Computed values

Compound; System; Functional; Remark; Interplanar spacing of cation planes 7 and 8, indexed from the surface the polarization points toward [Å]
freestanding (011)-oriented Hf0.5Zr0.5O2 thin film 8 cation layers thick, cut from the ferroelectric orthorhombic Pca2_1 phase; polar axis c, Hf and Zr in alternate planes, with 1 × (F⁻ added on the positive face and O replaced by F on the negative face) per 37 Å² cell; r2SCAN+rVV10; not checked against measurements; 1.608